* otherwise saturated Cl/Si(001)-(2×1) surface, reaction Si(SiH3)4(g) → Si(SiH3)3* + SiH3* (dissociative adsorption) at the two atoms of one dimer (bare Si and bare Si), simulation box cross-sectional area: 2.36 nm2: transition-state theory on r2SCAN+rVV10 (remark: this method missed its lab check on barriers) log10 of the rate constant of crossing the barrier in s⁻¹ (from the adsorbed state, 400 °C) 4.9, log10 of the rate constant of crossing the barrier in s⁻¹ (from the adsorbed state, 600 °C) 6.9, log10 of the rate constant of crossing the barrier in s⁻¹ (from the adsorbed state, 800 °C) 8.1, log10 of the rate constant of crossing the barrier in s⁻¹ (from the adsorbed state, 1000 °C) 8.9
* zinc-blende InP (space group F-43m), Cl migration by the interstitial mechanism, path: the lowest for long-range travel, charge +1: DFT-HSE06 migration barrier 1.27 eV
* Co3 cluster adsorbed on monolayer WSe2, most stable structure located, not reacted with the substrate: DFT-PBEsol (remark: the same calculation in r2SCAN+rVV10 missed its lab check; rests on an intact structure that is metastable against reacting with the surface) binding energy per atom against isolated adatoms (positive if bound) 0.39 eV, energy per atom relative to the bulk metal 2.72 eV, binding energy per atom against free atoms (positive if bound) 3.09 eV
* stack of two antiparallel SnSe2 monolayers slipping from the AbC AcB to the AbC BaC stacking sequence, anion sites in capitals, lowest plane first, at a biaxial strain of +4%: optB86b-vdW (remark: the same calculation in r2SCAN+rVV10 missed its lab check; sensitive to the choice of valence shells) width of a shear domain wall (Frenkel-Kontorova model) 2.32 nm
* cerium-alloyed rutile TiO2 containing 4 Ce in place of Ti per 8 formula units, single SQS, zero stress, space group P1, ideal rutile axes with a ≤ b: DFT (LDA) (remark: not checked against measurements; the rutile cell is partly reconstructed) lattice constant a 4.763 Å, lattice constant b 4.766 Å, lattice constant c 3.320 Å, volume per formula unit 37.44 Å³, largest deviation of a cell angle from 90° 6.3 degrees
* wurtzite-type Al0.67Sc0.33N with boron substituted on 16.7% of the cation sites, (0001) film, 0% epitaxial strain, one Al24Sc16B8N48 SQS supercell: DFT-r2SCAN (remark: not checked against measurements) static permittivity perpendicular to c (at fixed strain) 11.31, static permittivity along c (at fixed strain) 16.55
* monoclinic HfO2(001) between Ti3AlC(001) electrodes, Al atom (bonded to 1 O at 1.90 Å and 7 Ti at 2.73 to 3.10 Å; in the electrode's outer plane) in a stack: DFT-r2SCAN (remark: one small model of the interface; the stack's own moments are left out) Bader charge of Al (ground state) -0.22 e
* near-interfacial regular Si-O bond in model 2 of the amorphous SiO2/InGaZnO4 stack, both layers being amorphous, 0.8 Å into the amorphous SiO2 from interface 2, total charge 0, reaction: Si-O + H2 → Si-H + H-O: DFT-HSE06 (remark: one path at one site in one model; an end point may not be fully relaxed; the path dips below its start; not checked against measurements) reaction energy (final less initial state) 1.34 eV
* gas-phase dissociative ionization e⁻ + PMe2(NEt2) → PMe2 + NEt2⁺ (rearranged) + 2 e⁻: ωB97M-V//ωB97X-D3(BJ) (remark: not checked against measurements) thermochemical threshold energy at 0 K 8.05 eV
* interstitial Cl in amorphous InGaZnO4 (cooled at 270 K/ps), at a site where it rests at charge -1 as a chloride ion, with Cl bonded to Zn at 2.38 Å, Zn at 2.41 Å, In at 2.67 Å, Fermi level at the conduction band minimum, against ½Cl2: DFT-r2SCAN (remark: a learned potential made the glass; not checked against measurements; one site in one model; includes a lasting rearrangement of the glass) formation energy (charge -1) -0.98 eV
* isolated He⁰–Rb⁰ atom pair, lowest state found, impact parameter b = 0, vs. E_cm: scalar-relativistic Hartree-Fock (remark: not checked against measurements) distance of closest approach (at 1000 eV) 0.2454 Å, distance of closest approach (at 3000 eV) 0.1396 Å
* wurtzite GaN in which Ca replaces 12.5% of the cations and 4.17% of the N sites are left vacant for charge compensation, fully relaxed, single Ga42Ca6N46 SQS, single domain: DFT-r2SCAN (remark: not checked against measurements; the gap is narrow, which makes responses unsure) elastic constant C11 246 GPa, elastic constant C12 97 GPa, elastic constant C13 90 GPa, elastic constant C33 269 GPa, elastic constant C44 68 GPa
* GaN (gallium(III) nitride) (space group No. 186), indium at a substitutional gallium site at the extrinsic stacking fault on the (0001) plane, net charge 0 e: PBEsol on r2SCAN geometries (remark: not checked against measurements) segregation energy (on the site nearest the fault plane, negative if bound) 0.008 eV, segregation energy (on the lowest site near the fault, negative if bound) 0.000 eV
* 3C-carborundum, In dopant on a C site, defect charge +2, spin moment 3 μ_B, concentration 1·10²⁰ cm⁻³, RTA solution at T = 300 K, neglecting scattering by free electrons and holes: HSE06 (partly with r2SCAN force constants) + T-matrix and Boltzmann transport (remark: the same calculation in r2SCAN missed its lab check on dopants that give free carriers; the defect's scattering is probably a little low; leaves out scattering by the defect's spin or reorientation; may not be converged in the phonon mesh; from a small supercell, whose images affect the defect strongly) phonon frequency (below which 50% of the heat is carried) 4.5 THz, phonon mean free path (below which 50% of the heat is carried) 210 nm
* SiH2I adsorbed on Si-terminated CoSi2(111) precovered with 6.3 I per nm², 1.12 nm² cell: optB88-vdW//rev-vdW-DF2 (remark: the same calculation in rev-vdW-DF2 missed its lab check on clean surfaces) formation energy (against SiH4(g), HI(g) and H2(g)) -0.89 eV, change in adsorption energy from the clean surface (positive if weaker) 0.88 eV
* gas-phase silylation Ir(MeCp)(chd) + SiH4 → Ir(SiH3)(chd) + MeCpH, MeCpH: 1-methylcyclopentadiene, chd: 1,3-cyclohexadiene: ωB97X-D3(BJ) Ir-Si distance (new bond in the first product) 2.38 Å, Ir-Si Mayer bond order (new bond in the first product) 0.99, Hirshfeld charge on the Ir in the first product 0.13 e, H-C distance (new bond in the second product) 1.11 Å, H-C Mayer bond order (new bond in the second product) 0.92